Compound	System	Functional	Remark	Result
OH-terminated amorphous HfO2 (6.7 OH nm⁻²)	reaction O-H* + MoOCl4 → O-MoOCl3* + HCl, surface cell area 1.19 nm²	HSE06-D3(BJ)//r2SCAN+rVV10	not checked against measurements; one patch of a glass that a learned potential made	reaction energy (from the separated reactants to the separated products) -1.76 eV
W (110), bare	reaction MoCl5 → MoCl4* + Cl* at a full inhibitor layer of (3-aminopropyl)triethoxysilane (bound by APTES → SiC7H18NO2* + C2H5O*; 1.3 per nm²), less one molecule per cell,, surface cell area 1.48 nm²	rev-vdW-DF2//r2SCAN+rVV10	not checked against measurements; other bonds change too	reaction energy (from the separated reactants to the adsorbed products) -6.93 eV
bare TiN(100) slab	reaction PC4H10O3* → C4H8 + PH2O3* at a full inhibitor layer of butylphosphonic acid (bound by BuPO3H2 → PC4H10O3* + ½ H2; 5.6 per nm²), surface cell area 1.78 nm²	rev-vdW-DF2//r2SCAN+rVV10	r2SCAN+rVV10 missed its lab check on layers' densities and losses; other bonds change too; the products may lie far above their lowest places	reaction energy (to the adsorbed products) 1.28 eV
Ru (0001), bare	reaction RuO4 → RuO3* + O* at a full inhibitor layer of 1-octanethiol (bound by OctSH → C8H17S* + ½ H2; 5.7 per nm²), surface cell area 1.57 nm²	optB88-vdW//r2SCAN+rVV10	not checked against measurements; other bonds change too; the inhibitors move aside, over an unknown barrier	reaction energy (from the separated reactants to the adsorbed products) -2.87 eV
wz-CoO(0001) with 5.7 bridging OH nm⁻², as a model of the native oxide on cobalt	reaction O-H* + SiMe2(NMe2)2 → O-SiMe2(NMe2)* + HNMe2 (SiMe2(NMe2)2 = bis(dimethylamino)dimethylsilane), surface cell area 1.40 nm²	HSE06-D3(BJ)//r2SCAN+rVV10	not checked against measurements	reaction energy (from the separated reactants to the adsorbed products) -1.65 eV; reaction energy (from the separated reactants to the separated products) -1.22 eV; desorption energy of the gaseous product 0.44 eV
amorphous MoO3 with 4.1 OH/nm² (model of the native oxide on Mo)	reaction O-H* + Ru(EtCp)2 → O-Ru(EtCp)* + EtCpH (Ru(EtCp)2 = bis(ethylcyclopentadienyl)ruthenium) at a full inhibitor layer of ethanol (bound by EtOH + OH* → C2H5O* + H2O; 3.4 per nm²), surface cell area 1.46 nm²	r2SCAN+rVV10	not checked against measurements; one patch of a glass that a learned potential made	reaction energy (from the separated reactants to the adsorbed products) -0.66 eV; reaction energy (from the separated reactants to the separated products) 0.51 eV
α-cristobalite SiO2(101) with 4.9 single silanols per nm²	reaction Ru(PhEt)(Et-chd) → Ru(PhEt)* + Et-chd (with further changes of bonds; Ru(PhEt)(Et-chd) = (1-ethyl-1,4-cyclohexadiene)(ethylbenzene)ruthenium), 1.63 nm² cell	optB88-vdW//r2SCAN+rVV10	not checked against measurements	reaction energy (from the separated reactants to the separated products, with the surface annealed) 0.32 eV
amorphous WO3 with 4.1 OH per nm² (a model of tungsten's native oxide), carrying the product of Mo(C6H6)2 → Mo(C6H6)* + C6H6	reaction Mo(C6H6)* + H2 → Mo(H2)* + C6H6, 1.46 nm² cell	HSE06-D3(BJ)//r2SCAN+rVV10	not checked against measurements; one patch of a glass that a learned potential made; the precursor's own reaction is doubtful; the reference surface relaxed to a lower form	reaction energy (from the separated reactants to the separated products) 1.19 eV
Mo (110), bare	reaction Mo(MeCp)(CO)2(NO) → O* + C8H7MoNO2* (Mo(MeCp)(CO)2(NO) = dicarbonyl(methylcyclopentadienyl)(nitrosyl)molybdenum) at a full inhibitor layer of aniline (bound by aniline → C6H6N* + ½ H2; 2.6 per nm²), surface cell area 1.54 nm²	r2SCAN+rVV10	not checked against measurements; a spectator ligand has slipped on or left its metal; other bonds change too; the inhibitors move aside, over an unknown barrier	reaction energy (from the separated reactants to the adsorbed products) -1.69 eV
Cu (111), bare	reaction SiH3(NSi2H6) → SiH3* + NSi2H6* at a full inhibitor layer of aniline (bound by aniline → C6H6N* + ½ H2; 5.4 per nm²), less one molecule per cell,, surface cell area 1.48 nm²	optB88-vdW//r2SCAN+rVV10	not checked against measurements; includes a rearrangement of the surface; other bonds change too; the inhibitors move aside, over an unknown barrier	reaction energy (from the separated reactants to the adsorbed products) 0.52 eV